Computed values

reaction Ru(PhEt)(chd)* → Ru(cyclo[C(CHCH3)CHCHCHCHCH])(chd)* + H* on Ru(10-11), PhEt: ethylbenzene, chd: 1,3-cyclohexadiene by harmonic transition-state theory on rev-vdW-DF2 (remark: this method missed its lab check on barriers; an adsorbed state has a lower form, perhaps behind a barrier) -> decadic logarithm of the forward rate coefficient in s⁻¹ at 200 °C 10.0, decadic logarithm of the forward rate coefficient in s⁻¹ at 300 °C 10.6, decadic logarithm of the forward rate coefficient in s⁻¹ at 400 °C 11.0